First-principles data

O_i in amorphous InGaZnO4 with a low mass density of 5.53 g/cm³, at a site where it rests at charge 0 as a peroxide ion, with O bonded to Zn at 2.00 Å, Ga at 2.05 Å, In at 2.38 Å, and O bonded to Zn at 1.97 Å, Zn at 2.11 Å / DD-PBE0 (remark: a learned potential made the glass; not checked against measurements, and a related check on crystals missed; one site in one model; includes a lasting rearrangement of the glass) / E_CBM - E(2−/0): 1.54 eV / E(2−/0) - E_VBM: 2.18 eV